First-principles data

[DFT-PBEsol] ZrSi2-type hafnium digermanide: density of states within about 0.2 eV of the Fermi level = 0.277 states/eV per atom, shear modulus (Hill average) = 73.55 GPa, Young's modulus (Hill average) = 184.5 GPa, Poisson's ratio (Hill average) = 0.254, longitudinal speed of sound in a polycrystal = 4.663 km/s, transverse speed of sound in a polycrystal = 2.678 km/s